First-principles data

With PBEsol, we obtain for Ti4CuC2Sb (P-6m2, No. 187) (remark: without LO-TO splitting) a highest zone-center phonon frequency of 616 cm⁻¹.

Calculations on PtTiCuAl3 (Pmm2, No. 25) with r2SCAN yield a density of 6.347 g/cm³, a mean distance to the nearest neighbour of 2.523 Å, a lattice constant a of 4.095 Å, a lattice constant b of 4.131 Å, a lattice constant c of 5.993 Å and a mean distance from the Ti site to its 10 nearest neighbours of 2.778 Å.

With MACE-MPA-0 (machine-learned potential), we obtain for Pb2BeS3 (Immm, No. 71) a formation energy of -0.4 eV per atom.

Calculations on Mo3Ag2Cu3 (Amm2, No. 38) with r2SCAN yield a calculated band gap of 0.0 eV.